CaTa₄O₁₁ (space group P6₃22, #182)
functional: DFT-r2SCAN
298 K rms displacement ⟨u_c²⟩^(1/2) of calcium atoms: 0.094 Å
√⟨u_⊥c²⟩ of Ca at 298 K: 0.087 Å
298 K rms displacement ⟨u_c²⟩^(1/2) of tantalum atoms: 0.054 Å
√⟨u_⊥c²⟩ of Ta at 298 K: 0.064 Å
298 K rms displacement ⟨u_c²⟩^(1/2) of oxygen atoms: 0.079 Å
√⟨u_⊥c²⟩ of O at 298 K: 0.083 Å